First-principles data

r2SCAN gives the (121) surface of Sm2Ir3Ge5 (Ibam) a work function φ of 3.46 eV.
r2SCAN gives a Ga2Co5Fe(101) slab (I4/mmm) a work function φ of 4.27 eV.
r2SCAN gives the (130) surface of NbV2C (Cmcm) a work function φ of 4.40 eV.
r2SCAN predicts that an InRhAu2(110) slab (P4/mmm) has a work function φ of 4.79 eV.
r2SCAN predicts that the (130) surface of MgGa (I41/a) has a work function φ of 3.74 eV.
r2SCAN predicts that a TaTiSi(011) slab (Fddd) has a work function φ of 3.74 eV.
r2SCAN gives a ReN2(12-1) slab (P21/c) a work function φ of 5.08 eV.
r2SCAN predicts that a CuSmP2(105) slab (I4/mmm) has a work function φ of 4.19 eV.
r2SCAN predicts that a Co2LaGeN(112) slab (Cmcm) has a work function φ of 3.34 eV.
r2SCAN gives an AgY3(031) slab (Pnma) a work function φ of 3.44 eV.
r2SCAN gives an IrTiSi(210) slab (Pnma) a work function φ of 4.65 eV.
r2SCAN gives a GaPd2CeSi(100) slab (P4/nmm) a work function φ of 3.94 eV.
r2SCAN gives the (111) surface of CoAlSi (Pnma) (no spin) a work function φ of 4.47 eV.
r2SCAN gives a CaBe2Ge2-type Pt2BaAs2(100) slab a work function φ of 3.65 eV.
r2SCAN gives a Ni2Ti4As3(140) slab (Amm2) (without spin polarization) a work function φ of 3.79 eV.
r2SCAN gives the (112) surface of Sc3Au4Zn2 (I4/mmm) a work function φ of 3.77 eV.
r²SCAN+rVV10 predicts that a Sn4Mn(110) slab (I4/mmm) has a work function φ of 3.98 eV.
r2SCAN predicts that a ZnRu2W(331) slab (Fm-3m) has a work function φ of 4.59 eV.
r2SCAN predicts that an Al2Cu9Y3(011) slab (Immm) has a work function φ of 3.95 eV.
r2SCAN predicts that a FeSiB(130) slab (Cmcm) has a work function φ of 4.95 eV.
r2SCAN gives a MgLi4Ge(11-24) slab (P6/mmm) a work function φ of 2.89 eV.
r²SCAN+rVV10 predicts that a (0001) slab of telluronevskite (Bi3TeSe2) (P-3m1) has a work function φ of 5.01 eV.
r2SCAN predicts that an Al5Mn4(310) slab (C2/m) has a work function φ of 4.48 eV.
r2SCAN gives a Ti5As3(10-10) slab (P63/mcm) a work function φ of 4.23 eV.
r2SCAN predicts that a Fe3Mn5(221) slab (Cmmm) has a work function φ of 4.65 eV.
r2SCAN predicts that an Al2ZnAu7(001) slab (I4/mmm) has a work function φ of 4.44 eV.
r2SCAN gives a GaHf4N2(0001) slab (P63/mmc) a work function φ of 4.64 eV.
r2SCAN predicts that a NiMgGe(101) slab (Pnma) (without spin polarization) has a work function φ of 3.66 eV.
r2SCAN gives the (10-10) surface of MnOs3 (P63/mmc) a work function φ of 4.77 eV.
r2SCAN predicts that the (10-2) surface of Magnéli phase V5O9 (P-1) has a work function φ of 4.97 eV.
r2SCAN predicts that an AlCo4Mn3(112) slab (I4/mmm) has a work function φ of 4.12 eV.
r2SCAN gives a Ni5Ca(11-20) slab (P6/mmm) a work function φ of 3.82 eV.